Formula  Symmetry  Case  Method  Result
MoSeTe  Cm  -1.5% biaxial strain in the (100) plane  r2SCAN+rVV10  unit cell dimension a 28.28 Å; length of lattice vector b 3.373 Å; c 5.836 Å; crystal density 7.356 g/cc; mean NN distance 2.588 Å; shortest center-to-vertex distance in the Te coordination polyhedron 2.697 Å
orthorhombic Co₃CuAl₄  Pmmm  on the lattice of Rh3CuAl4  PBEsol  magnetic moment 0.12 μB/atom
monoclinic Cd₂Zn₄STe₂Se₃  Cm  -1% biaxial strain in the (001) plane  PBEsol  strain energy 1.876 meV per atom; half-trace of the in-plane stress tensor (compression negative) -1.108 GPa
trigonal ZrWNbC₃  P3m1  -  MACE-MPA-0 (machine-learned potential)  mean atomic volume 11.5 Å^3/atom
tetragonal Rb₂BaSiSe₄  I4̄2m  -  MACE-MPA-0 (machine-learned potential)  mean atomic volume 37.4 Å^3/atom
hexagonal Zr₃Ru₃Ge₂Si  P6̄2m  -  r2SCAN+rVV10  computed energy gap 0.00 eV
tetragonal Hf₄CrN₄  I4/m  on the lattice of Hf4TiN4  HSE06  magnetic moment 0.20 μB/atom
cubic HfB₁₂  Fm3̄m  -  BEEF-vdW  K_0 238 GPa